First-principles data

When NaBa3BiO6 in R-3c, no. 167 (+2% uniaxial strain along [1-100]) is calculated with DFT-LDA, the electron effective mass is 0.50 m_0.
When H2CdSiO4 in Pm, no. 6 is calculated with DFT (PBEsol), the electron effective mass is 0.33 m_0.
When ordered PbZr0.5Ti0.5O3 in Cm, no. 8 is calculated with LDA+U, the electron effective mass is 0.34 m_0.
When Li2VNbO6 in Fm-3m is calculated with WC (remark: doubtful), the electron effective mass is 0.38 m_0.
When Ga2SeS in P3m1 (+3% uniaxial strain along [1-100]) is calculated with DFT-LDA, the electron effective mass is 0.12 m_0.
We ran GLLB-SC on rock-salt LiBr in Fm-3m and found that its electron effective mass is 0.37 m_0.
When calcite lutetium orthoborate in R-3c, no. 167 is calculated with PBE+D3(BJ), the electron effective mass is 0.47 m_0.
When PbGe2SiO8 in P3m1, no. 156 is calculated with r2SCAN meta-GGA, the electron effective mass is 0.47 m_0.
We ran DFT (PBEsol) on ZnO in F-43m (+5.4% shear strain between [001] and [110]) and found that its electron effective mass is 0.11 m_0. Experimentally, unstrained ZnO (phase not stated) has an electron mass of 0.27 m_e (4 K).
When ordered Hf0.25Zr0.75O2 in C222, no. 21 (-1.5% biaxial strain in the (100) plane) is calculated with DFT-LDA, the electron effective mass is 0.58 m_0.
We ran DFT (PBE) on an atomically thin sheet of HfSeTe (remark: doubtful: the gap is so narrow that the bands may be inverted) and found that its electron effective mass is 0.37 m_0.
When GeTi3O8 in P312, no. 149 (-3% uniaxial strain along [0001]) is calculated with r2SCAN meta-GGA, the electron effective mass is 1.64 m_0.
When ordered K0.5Li0.5O4I in R-3m, no. 166 (at 5 GPa) is calculated with GLLB-SC, the electron effective mass is 0.55 m_0.
We ran r2SCAN meta-GGA on marcasite-type OsAs2 (+1.5% biaxial strain in the (010) plane) (remark: doubtful) and found that its electron effective mass is 0.32 m_0.
When cubic zirconium oxide is calculated with r2SCAN meta-GGA, the electron effective mass is 0.85 m_0.
We ran DFT (PBE) on BaSrTi2O6 in P4/mmm (+1.5% uniaxial strain along [001]) and found that its electron effective mass is 0.60 m_0.
When BiSbSe3 in Cm is calculated with r²SCAN+rVV10, the electron effective mass is 0.13 m_0.
We ran DFT (PBEsol) on 2H-carborundum (+0.75% shear strain between [1-100] and [0001]) and found that its electron effective mass is 0.35 m_0. In the lab, unstrained SiC (α, wurtzite, P63mc) shows an electron mass of 0.6 m_e.
We ran DFT-LDA on titanium orthosilicate in P321, no. 150 and found that its electron effective mass is 3.27 m_0.
When ordered Ga0.5Al0.5As0.5Sb0.5 in P3m1, no. 156 (-2% biaxial strain in the (0001) plane) is calculated with DFT-LDA, the electron effective mass is 0.29 m_0.
We ran vdW-DF-C09 on ordered Ge2.5Sn0.5N4 in Pm, no. 6 and found that its electron effective mass is 0.21 m_0.
When ordered Cs0.5Rb0.5GeBr3 in P4/mmm, no. 123 (on the lattice of CsRbSn2Br6) is calculated with vdW-DF-cx, the electron effective mass is 0.22 m_0.
We ran GFN1-xTB (tight binding) on an atomically thin sheet of ZrPtS2Se2 (+4.5% uniaxial strain along a shortest lattice vector) (remark: doubtful) and found that its electron effective mass is 0.65 m_0.
When ordered Hg0.5Mg0.5S in P3m1, no. 156 is calculated with DFT (PBEsol), the electron effective mass is 0.11 m_0.
When octalithium plumbate in R-3, no. 148 is calculated with DFT (PBE), the electron effective mass is 0.69 m_0.
When MgSn3O4 in P4mm, no. 99 is calculated with SCAN, the electron effective mass is 0.48 m_0.
When ordered ZnGa1.5Al0.5O4 in R-3m, no. 166 (+1.5% biaxial strain in the (0001) plane) is calculated with DFT (PBE), the electron effective mass is 0.26 m_0.
When ordered In0.5Al0.5P0.5As0.5 in R3m, no. 160 is calculated with DFT (PBEsol), the electron effective mass is 0.08 m_0.
When AlBN2 in Cm, no. 8 (+1% biaxial strain in the (001) plane) is calculated with r²SCAN+rVV10, the electron effective mass is 0.76 m_0.
When an atomically thin sheet of GeSb2Se2Te2 is calculated with r2SCAN meta-GGA (remark: doubtful: the k-points may have missed a band edge, or a crossing of bands), the electron effective mass is 0.18 m_0.
When In4YSc3N8 in P3m1, no. 156 is calculated with DFT (PBEsol), the electron effective mass is 0.19 m_0.
We ran DFT (PBE) on Cd3HgZn2Se6 in P3m1, no. 156 (remark: doubtful: the gap is so narrow that the bands may be inverted) and found that its electron effective mass is 0.05 m_0.